Calculated properties

Q: What does HSE06 on r2SCAN geometries give for a metal with a share of the trapped electrons at an O vacancy holding one H (charge -1; with two electrons trapped on metals) in amorphous In-Ga-Zn oxide (In:Ga:Zn = 1:3:2) (remark: such values missed their lab check, which had only other elements; a learned potential made the glass; some sites may ionize in a larger cell; some sites include a lasting rearrangement of the glass; most sites are probably less stable than at charge +1)?
A: The mean magnitude of the ¹¹⁵In quadrupolar coupling constant C_Q over 13 sites where that atom is In is 353 MHz, the unsigned quadrupolar coupling C_Q of the ¹¹⁵In nucleus, lowest value among 13 sites where the species is In is 167 MHz, the max abs(C_Q) for ¹¹⁵In over 13 sites where that atom is In is 547 MHz, the 1σ scatter of absolute ¹¹⁵In C_Q values over 13 sites occupied by In is 110 MHz, the absolute value of C_Q(¹¹⁵In), averaged over the 5 sites with 3-fold oxygen coordination is 410 MHz and the absolute value of C_Q(¹¹⁵In), averaged over the 8 sites with 4-fold oxygen coordination is 317 MHz.

Q: What does HSE06 hybrid DFT give for Au_Si in orthorhombic Si2CN4 (Aea2, orthorhombic) (remark: spin-orbit coupling matters here, and is left out; less sure for a partly filled d or f shell; the host's gap may be too narrow)?
A: The (0/-) thermodynamic transition level above the valence band edge is 1.48 eV, the (0/-) thermodynamic transition level below the conduction band edge is 4.30 eV, the (-/2-) thermodynamic transition level above the valence band edge is 2.66 eV, the (-/2-) thermodynamic transition level below the conduction band edge is 3.12 eV, the (2-/3-) thermodynamic transition level above the valence band edge is 3.90 eV and the (2-/3-) thermodynamic transition level below the conduction band edge is 1.89 eV.

Task: estimate the rev-vdW-DF2 result for the band of the Si-O stretch of OH bonded to Hf and Si (one mode per cell) at the reacting site before the step O-H* + O-HfI3* → (O)2HfI2* + HI (earlier: HfI4 binds at O-H and loses I as HI) on amorphous SiO2 with 4.1 OH/nm² (1.5 nm² cell) (remark: such values missed their lab check in r2SCAN+rVV10; one small patch, and a learned potential made the glass).
Answer: ω_harm 844 1/cm

Q: What does DD-PBE0 on HSE06 geometries give for Te_O in bixbyite In2O3 (Ia-3, cubic) (charge +1, spin 1/2, about C1 symmetry, nucleus: In with 6 O at 2.12 to 2.25 Å, 4.24 Å from the atom with the most spin) (remark: this charge is never the stable one; the isotropic part lacks core polarization)?
A: The isotropic hyperfine coupling constant a_iso for ¹¹⁵In is 87.7 MHz and the axial hyperfine parameter b for indium-115 (with A∥ = a + 2b) is 6.07 MHz.

Q: What does HSE06 hybrid DFT give for Ni on C's site in C (Fd-3m) (charge -2, spin 1, about C3v symmetry, nucleus: C with 3 C at 1.48 Å and 1 Ni at 1.77 Å, 1.77 Å from the atom with the most spin)?
A: The smallest-magnitude principal component of the carbon-13 HFC tensor is -4.26 MHz, the intermediate-magnitude principal value of the ¹³C hyperfine tensor is -7.14 MHz, the A(¹³C) principal value (largest in magnitude) is -7.14 MHz and the core polarisation term of the ¹³C isotropic HFCC is 0.26 MHz.

Q: What does r2SCAN + Landauer transport give for the MnP-type NiSi (111) twin boundary with Mn in place of Ni (2.63 solute atoms per nm²) (remark: this method missed its lab check on pure metals' clean boundaries; what a magnetic solute adds depends strongly on the functional; may not be converged)?
A: The specific resistance for spin-up electrons is 3.19 fΩ m² and the spin-resolved specific resistance (spin down) is 4.30 fΩ m².

Task: estimate the DD-PBE0 on HSE06 geometries result for As on Ga's site next to interstitial H in zinc-blende GaAs (F-43m) (charge 0, spin 1/2, about C3v symmetry, nucleus: Ga with 4 As at 2.45 to 2.46 Å, 6.05 Å from the atom with the most spin, mean of 6 alike) (remark: this charge is never the stable one; the isotropic part lacks core polarization).
Answer: gallium-69 contact hyperfine constant 40.3 MHz and Ga-69 dipolar hyperfine constant A_dip (A∥ = A_iso + 2A_dip) 1.29 MHz

Task: estimate the r2SCAN ΔSCF result for the (Al_Ga + Be_Ga) complex in wurtzite GaN (charge -1, atom: Be with 4 N at 1.82 to 1.85 Å, part of the defect) (remark: such values missed their lab check, which had only other elements).
Answer: Be 1s core-level binding energy shift relative to substitutional Be on the Ga site in charge state -1 0.07 eV

Q: What does r2SCAN+rVV10//rev-vdW-DF2 give for the reaction AlH3(N(CH3)3)* → AlH3* + N(CH3)3* on Al/Ni-terminated NiAl(110) precovered with 2.4 dmap per nm² (1.64 nm² cell, dmap: 1-dimethylamino-2-propoxide) (remark: the same calculation in rev-vdW-DF2 missed its lab check on clean surfaces' barriers; the layer has a lower arrangement that the search missed; the barrier may be far too high, as the path may not begin at the reactant's lowest pose; the clean surface's cell may differ in width; the clean surface's value is doubtful)?
A: The ETS(covered) − ETS(clean), both relative to the gas phase is 0.11 eV.

Task: estimate the r2SCAN+rVV10 on rev-vdW-DF2 geometries result for an ordered monolayer of the thiol C11H24OS (R-SH → RS* + ½ H2, R = 11-hydroxyundecyl) on clean aluminum (111) surface (remark: not checked against measurements; a thicker slab binds a little more weakly; a small difference, which magnifies errors).
Answer: reaction energy per additional molecule as coverage goes from 3.63 to 4.15 nm⁻² (negative if favourable) -1.7 eV and reaction energy per additional molecule as coverage goes from 4.15 to 4.84 nm⁻² (negative if favourable) -1.6 eV

Q: What does HSE06 hybrid DFT give for the (Sc_Hf + W_Hf) complex in ordered Hf0.5Zr0.5O2 (Pc, monoclinic) (polar orthorhombic phase, Hf and Zr in alternate (001) planes, charge 0, spin 1/2, about C1 symmetry, nucleus: Zr with 7 O at 2.03 to 2.27 Å, 3.41 Å from the atom with the most spin) (remark: hardly checked against measurements for such a metal; the isotropic part is numerically unsure by about 3 MHz; the isotropic part lacks core polarization)?
A: The isotropic component of the ⁹¹Zr hyperfine tensor is -7.65 MHz.

Q: What does optB88-vdW//rev-vdW-DF2 give for C2H2 adsorbed on Si-terminated Mo3Si(110) precovered with 17.7 Si per nm² (1.35 nm² cell) (remark: the same calculation in rev-vdW-DF2 missed its lab check on clean surfaces; the search may have missed a lower arrangement of the layer)?
A: The Ead (negative = bound) is -2.35 eV and the shift in adsorption energy vs. the clean surface (positive if weaker) is -0.14 eV.

Task: estimate the HSE06 on r2SCAN geometries result for the O recoil in HfO2 (monoclinic baddeleyite structure, axes a < b < c, β = 99°, bonded to 3 Hf, 192-atom cell at 0 K, kicked along [0.56 1 0.7], 55° from pointing at a bonded neighbour, on a line that passes 0.8 Å from the O atom 2.7 Å ahead, one trajectory after a recoil of 35.7 eV) (remark: not checked against measurements).
Answer: maximum potential energy along the trajectory relative to the perfect crystal 25.19 eV

Q: What does HSE06 hybrid DFT give for V_O near the interface of an amorphous Al2O3 layer on bixbyite In2O3(001) (0.0 Å into the amorphous Al2O3 from interface 2, at a site bonded to 2 Al + 2 In) (remark: one site in one model; the defect moves or rebonds away from this site)?
A: The net spin moment, q = 0 is 0.00 μ_B and the shortest Al-In distance across the vacancy in charge state 0 is 2.75 Å.

Task: estimate the binary-encounter-Bethe (BEB) theory on G0W0 levels//ωB97X-D3(BJ) result for gaseous Ru(Me-amd)2(CO) (name: carbonylbis(N,N'-dimethylacetamidinato)ruthenium) (remark: not checked against measurements).
Answer: σ_ion (total, electron impact, 8 eV) 0.482 Å², σ_ion (total, electron impact, 10 eV) 2.15 Å², σ_ion (total, electron impact, 12 eV) 4.34 Å², σ_ion (total, electron impact, 15 eV) 8.52 Å², σ_ion (total, electron impact, 20 eV) 17.7 Å² and σ_ion (total, electron impact, 30 eV) 30.7 Å²

Q: What does r2SCAN meta-GGA give for the (Al_Zn + Li_Zn) complex in zincite (ZnO) (charge 0, Cs symmetry, atom: the defect's Li, with 4 O as neighbours)?
A: The on-site IFC along the stiffest principal axis (rest of the lattice fixed) is 5.51 eV/Å², the on-site force constant along the intermediate principal axis (all other atoms fixed) is 5.27 eV/Å² and the minimum principal value of the onsite force-constant tensor Φii (all other atoms clamped) is 3.64 eV/Å².

Q: What does r2SCAN+rVV10 give for a short-circuited NiSi2(001)/AlN(0001)/NiSi2(001) capacitor with a wurtzite film and Ni-terminated electrodes (8 cation planes thick, fluorite-type NiSi2 strained to fit the film, abrupt single-domain model, polarized from bottom to top, with one N vacancy in the outermost layer at the top interface, one per 75 Å², neutral cell, planes counted from the interface that the polarization points away from) (remark: not checked against measurements; an electrode reconstructed)?
A: The PDOS of cation plane 1 at the Fermi level is 0.0041 per eV per cation, the PDOS of cation plane 2 at the Fermi level is 0.00049 per eV per cation, the PDOS of cation plane 3 at the Fermi level is 4.9e-05 per eV per cation, the PDOS of cation plane 4 at the Fermi level is 1.4e-05 per eV per cation, the PDOS of cation plane 5 at the Fermi level is 4.9e-05 per eV per cation and the PDOS of cation plane 6 at the Fermi level is 0.00056 per eV per cation.

Q: What does rev-vdW-DF2 give for the band of the bend of OH bonded to two Zn (mixed with the bend of OH bonded to Ga; the higher in wavenumber of 2 such; one mode per cell) at the reacting site before the step O-H* + O-SiH3* → (O)2SiH2* + H2 (earlier: SiH3(NiPr2) binds at O-H and loses NiPr2 as HNiPr2) on amorphous InGaZnO4 with 6.9 OH/nm² (1.2 nm² cell) (remark: not checked against measurements; one small patch, and a learned potential made the glass)?
A: The IR intensity per cell with the field normal to the surface is 1.0 km/mol.

Q: What does harmonic transition-state theory on rev-vdW-DF2 give for the reaction CuI* + Zn* → ZnI* + Cu* on Cu(111) (remark: this method missed its lab check on barriers; an adsorbate has partly split; no saddle, and the path may rise further)?
A: The log10 of the reverse reaction rate per site in s⁻¹ at unit coverages and 300 °C is 12.2.

Q: What does HSE06 on r2SCAN geometries give for an In atom (bonded to 5 O at 2.03 to 2.54 Å) in amorphous InZnO_x (In/Zn = 1/1) (defect-free, quenched sample 5) (remark: such values missed their lab check, which had only other elements; a learned potential made the glass)?
A: The QCC C_Q for In-115 is 381 MHz.

Q: What does PBE0-D3(BJ)/SMD//B3LYP-D4 with no outer waters give for the aqueous conversion of [Cd(SO4)(OH)(H2O)3]⁻ (distorted trigonal bipyramidal, singlet, ligand bound by 1 sulfuryl O) to [Cd(SO4)(OH)(H2O)2]⁻ (tetrahedral, singlet, ligand bound by 1 sulfuryl O) (balanced by liquid water; ligand, in any protonation state: sulfate) (remark: not checked against measurements)?
A: The ΔG⦵ at 25 °C is -1.3 kJ/mol.

Task: estimate the r2SCAN meta-GGA result for an O atom (bonded to 1 In and 2 Ga; to 3 Ga without the defect; 3.51 Å from the defect) at interstitial H (charge -1; as H on metal; nearest metals Ga at 1.5 Å, Ga at 2.7 Å, Ga at 2.9 Å, In at 3.2 Å and Ga at 3.3 Å) in amorphous InGaO_x (In/Ga = 1/5) (remark: not checked against measurements; a learned potential made the glass; usually not the lowest form at this charge; includes a lasting rearrangement of the glass; without the cell's charged background, about 0.2 eV higher per unit of positive charge; with the core hole its sign may differ).
Answer: O 1s binding energy shift in the initial-state approximation, relative to the O mean in the pristine film -0.36 eV and initial-state O 1s core-level binding energy shift relative to the same atom in the defect-free structure -0.19 eV

Q: What does HSE06 hybrid DFT give for an N dangling bond (backed by three Si) with added F near the interface of Si3N4 on Si(111) (5.1 Å into the amorphous Si3N4 from interface 1) (remark: one site in one model; shallow levels aren't counted; a lower structure may be missing)?
A: The stable charge q for EV ≤ EF ≤ EC of Si is 0.00 e.

Task: estimate the DFT (PBEsol) result for the band of the bend of CH bonded to two C and Mo (the 3rd highest in wavenumber of 3 such; 2 modes per cell) at the reacting site after the step C5H5* → C5H4* + H* (earlier: Cp is adsorbed alone) on pristine Mo(110) (1.1 nm² cell) (remark: not checked against measurements; the product may have lower forms).
Answer: IR intensity per cell with the field normal to the surface 17 km/mol

Q: What does HSE06 on r2SCAN geometries give for an added Mg atom in a-SrTiO3 (charge +2, Fermi level at mid-gap, mean over cells' lowest sites) (remark: not checked against measurements; a learned potential made the glass)?
A: The solution energy relative to a free Mg atom is -4.99 eV.

Q: What does one-shot HSE06 on r2SCAN+rVV10 orbitals and geometries give for a free-standing (110) film of 6 cation layers cut from tetragonal (P42/nmc) ZrO2 (indexed on a 3.6 × 3.6 × 5.2 Å cell, with 1 HF taken up on each face per 26 Å² cell) (remark: not checked against measurements; the bare film is only metastable; it may have no barrier to the lower form; only metastable)?
A: The ΔE per adsorbed HF with respect to the clean film (negative when adsorption is favored) is -2.131 eV.

Task: estimate the PW6B95-D3(BJ)//ωB97X-D3(BJ) result for the exit-channel complex of the gas-phase RhCl3 + SiHCl3 → Rh(SiCl3)Cl2 + HCl silylation (singlet) (remark: not checked against measurements; a ground state's spin is unsure).
Answer: enthalpy change from the free reactants at 298 K -151.7 kJ/mol

Q: What does a mean-field microkinetic model on optB88-vdW//rev-vdW-DF2 (worse than guessing on published processes) give for thermal atomic layer deposition of Mo5Si3 from MoF6 followed by SiH3Cl on the Si-terminated Mo5Si3(110) surface (doses: 10 Pa for 2 s then 100 Pa for 10 s, with 5 s purges) (remark: this model missed its lab check; some by-products' volatility is assumed; saturation is unsure, as dense layers rebuild the surface; no growth of Mo5Si3; that may be false, as this functional puts deposition too far uphill; the amount may depend on the film's assumed reach)?
A: The net Mo loading per cycle at T = 300 °C is 0.00 atoms/nm² and the net Si loading per cycle at T = 300 °C is 0.00 atoms/nm².

Task: estimate the optB88-vdW//rev-vdW-DF2 result for the reaction Al(CH3CH(CH2)CH3)Cl2* → AlCl2* + CH3CH(CH2)CH3* on Al/Cu-terminated η2-CuAl(001) (axes b < c < a) (remark: the same calculation in rev-vdW-DF2 missed its lab check).
Answer: reaction barrier measured from the adsorbed reactant 0.58 eV and ETS − E(gas-phase reactant) -1.75 eV

Q: What does r2SCAN+rVV10 give for the reaction Al(dmae)* + 2 F* → Al vacancy + AlF2(dmae)(g) (dmae = 2-dimethylaminoethoxide) at a top Al atom (originally bonded to 5 F) on α-AlF3(01-12) at its fivefold site (1.92 nm² cell) (remark: not checked against measurements)?
A: The E_des(etch product) is 5.77 eV.

Task: estimate the r2SCAN meta-GGA result for a Ga atom (bonded to 5 O; 3.66 Å from the defect) at an O vacancy holding two H (charge 0; as two H on metals; the missing O was bonded to 3 Ga; nearest metals Ga at 2.1 Å, Ga at 2.3 Å, Ga at 2.9 Å, Zn at 3.0 Å and Ga at 3.2 Å) in amorphous 1:4:1 indium-gallium-zinc oxide (remark: not checked against measurements; a learned potential made the glass; includes a lasting rearrangement of the glass; with the core hole its sign may differ).
Answer: Ga 1s binding energy shift in the initial-state approximation, relative to the Ga mean in the pristine film -0.14 eV and initial-state Ga 1s core-level binding energy shift relative to the same atom in the defect-free structure 0.09 eV

Q: What does DFT (PBEsol) give for interstitial Sn in BN (F-43m) (in the lowest form on its migration path) (remark: a rival form or path lies close; not checked against measurements)?
A: The lowest principal elastic dipole moment at charge +2 and EF = Ev (positive sign: defect expands the lattice) is 50.0 eV, the intermediate principal component of the defect elastic dipole in charge state +2, Fermi energy at the valence-band maximum, positive for a defect that expands the host is 56.9 eV and the highest elastic dipole principal value for the defect with charge +2, Fermi level at the top of the valence band (expansion positive) is 85.4 eV.